DFT results

We ran transition-state theory on r2SCAN+rVV10 on the reaction O-B(OMe)2* + H2O → O-B(OH)(OMe)* + MeOH (co-reactant's ligand exchange; following O-H* + B(OMe)3 → O-B(OMe)2* + MeOH; the grafted B is bonded to one O of the surface) on hydroxylated α-cristobalite SiO$_2$(101) (single silanols, 4.9 OH/nm²) (lateral cell size 1.63 nm²) (remark: this method missed its lab check on barriers; a higher saddle may lie on the way; the products lie above the transition state) and found that its log10(k$_f$/s⁻¹) at 300 °C starting from the adsorbed pre-reaction complex is 5.8 and its log10(k$_f$/s⁻¹) at 400 °C starting from the adsorbed pre-reaction complex is 6.6.